Calculated properties

According to hybrid DFT (HSE06), N4PbSnZn2 in Pmn21 has a lattice thermal conductivity in its best direction at 300 K by the Boltzmann equation in HSE06 of 34.83 W/(m K). According to G0W0 from r²SCAN, Zr4CN3 in R-3m has a lifetime of electrons at 2 eV by G0W0 of 6.7 fs, an inelastic mean free path of electrons at 2 eV by G0W0 of 5.5 nm, an inelastic mean free path of electrons at 5 eV by G0W0 of 0.9 nm, a lifetime of holes at 2 eV by G0W0 of 12.6 fs and an inelastic mean free path of holes at 2 eV by G0W0 of 6.3 nm. At the r²SCAN+rVV10 level, Ag2(NO3)Cl in Pnma shows a net moment of 0.00 μB/atom. At the DFT (r2SCAN) level, a (10-12)-oriented BiCaCl6K surface in P-31c shows a surface energy of 0.19 J/m2. At the MPB, on r²SCAN with the gap of HSE06 level, Ga2InTe3 in C2/m shows a least pitch of two waveguides at 1550 nm of 1302 nm. According to DFT (r2SCAN), Li2SrGeO4 (lithium strontium germanate) in I-42m has a calculated band gap of 4.96 eV. At the linear response in r²SCAN level, Al4Se3S2 in C2/m shows an electron-phonon coupling λ of 0.38. According to DFT (r2SCAN), F5InMg in C2/c has a lattice thermal conductivity along a at 300 K by the Boltzmann equation in r2SCAN of 4.06 W/(m K), a lattice thermal conductivity along b at 300 K by the Boltzmann equation in r2SCAN of 2.36 W/(m K), a lattice thermal conductivity along c at 300 K by the Boltzmann equation in r2SCAN of 2.63 W/(m K), a free path beyond which half of the heat is carried at 300 K by the Boltzmann equation in r2SCAN of 8.9 nm, a mean lattice thermal conductivity with one isotope of each element at 300 K by the Boltzmann equation in r2SCAN of 3.13 W/(m K) and a share of the heat-carrying phonons' scattering that is by four-phonon collisions at 300 K by the Boltzmann equation in r2SCAN of 20.2 %.